With vdW-DF-cx, we obtain for monoclinic GaLuNb$_{2}$O$_{8}$ in Cm (remark: doubtful: it includes the strain energy of another functional's geometry) an enthalpy of mixing ΔH$_{mix}$ from the C2/m end members GaNbO$_{4}$ and LuNbO$_{4}$ of 37.82 meV atom⁻¹.